Simulation summary

Compound  Space group  System  Functional  Average carrier speed at the Fermi level [×10⁵ m/s]
Al2Ca3Ge2  Immm, No. 71  r2SCAN structure, axes a < b < c  LAK  5.30
LuOs2  P63/mmc  r2SCAN structure  DFT (r2SCAN)  3.50
AlB2-type Ga2Ba  -  r2SCAN structure  DFT (r2SCAN)  4.59
Rh7Sc4Ge6  Im-3m, No. 229  r2SCAN structure  hybrid DFT (HSE06)  4.26
MgAl2Si2  P-3m1  r2SCAN structure  DFT-PBEsol  5.65
δ-Ga3Ni5  -  r2SCAN structure, axes c < a < b  r2SCAN + spin-orbit coupling  4.35
SnGaCa  P6_3/mmc, No. 194  r2SCAN structure  DFT-PBEsol  5.31
OsW2B2  Pnnm, No. 58  r2SCAN structure, axes c < a < b  DFT (r2SCAN)  3.85
Tl2Pd  I4/mcm, No. 140  r2SCAN structure  DFT (r2SCAN)  8.11
SnPtSr  Pnma, No. 62  r2SCAN structure, axes b < a < c  hybrid DFT (HSE06)  6.79
In6Au4Rb  P-6m2, No. 187  r2SCAN structure  DFT (r2SCAN)  9.49
NiLuBC  P4/nmm, No. 129  r2SCAN structure  r2SCAN + spin-orbit coupling  5.93
Sr2LiGe3  Fddd, No. 70  r2SCAN structure, axes a < b < c  DFT-PBEsol  2.11
Ti3Rh5  Pbam  r2SCAN structure, axes c < a < b  r2SCAN + spin-orbit coupling  3.53
CaCu5-type SrCu5  P6/mmm  r2SCAN structure  hybrid DFT (HSE06)  9.38
AlNi2Lu2  Immm, No. 71  r2SCAN structure, axes a < b < c  DFT-PBEsol  4.77
SrNi2Ge  P63/mmc  r2SCAN structure  hybrid DFT (HSE06)  8.00
CuHfSi  Pnma, No. 62  r2SCAN structure, axes b < a < c  hybrid DFT (HSE06)  5.06
Au4Sc  I4/m, No. 87  r2SCAN structure  LAK  7.79
InZr2N MAX phase  -  r2SCAN structure  DFT (r2SCAN)  5.15
Ba2Pd  Pnma  r2SCAN structure, axes b < a < c  LAK  3.28
C40 Sn2Hf  -  r2SCAN structure  hybrid DFT (HSE06)  8.18
InNi2La2  Pbam, No. 55  r2SCAN structure, axes c < a < b  DFT-PBEsol  3.37
strontium  Im-3m, No. 229  r2SCAN structure  DFT (r2SCAN)  4.05
HgPd5P  P4/mmm, No. 123  r2SCAN structure  hybrid DFT (HSE06)  7.84
RhBi2  P21/c  r2SCAN structure, axes b < a < c  LAK  5.27
PdNiGe  P4/nmm, No. 129  r2SCAN structure  r2SCAN + spin-orbit coupling  6.42
TlLi2  Cmcm, No. 63  r2SCAN structure, axes a < c < b  hybrid DFT (HSE06)  10.3
Lu5Si3  P6_3/mcm, No. 193  r2SCAN structure  DFT-PBEsol  3.14
YRe4Si2  P42/mnm  r2SCAN structure  DFT-PBEsol  4.33
nickel diantimonide  Pnnm, No. 58  r2SCAN structure, axes c < a < b  hybrid DFT (HSE06)  8.38
CuIrB  Fdd2, No. 43  r2SCAN structure, axes c < a < b  LAK  4.73